Computed values

formula & symmetry & method & energy separation between the two highest valence bands [eV] \\
\hline
AlAsO4 & Cmcm, No. 63 & r2SCAN & 0.00 \\
RbKNaBr3 & P21/m & r2SCAN+rVV10 & 0.00 \\